Computed values

| formula | space group | case | theory | remark | result |
|---|---|---|---|---|---|
| Li2MgBr4 | Cmmm | - | r²SCAN | - | rms vibrational amplitude of lithium along a single axis at T = 298 K 0.192 angstrom; rms vibrational amplitude of magnesium along a single axis at T = 298 K 0.129 angstrom; rms vibrational amplitude of bromine along a single axis at T = 298 K 0.127 angstrom |
| ScGaF6 | Fm-3m | electrons | r2SCAN+SOC | The electrons are so heavy that they may hop rather than move in bands, which the calculation assumes | Seebeck coefficient S at T = 300 K and doping concentration 1e+18 cm⁻³ -915 μV/K; Seebeck coefficient S at T = 300 K and doping concentration 1e+19 cm⁻³ -716 μV/K; Seebeck coefficient S at T = 300 K and doping concentration 1e+20 cm⁻³ -518 μV/K; Seebeck coefficient S at T = 300 K and doping concentration 1e+21 cm⁻³ -319 μV/K |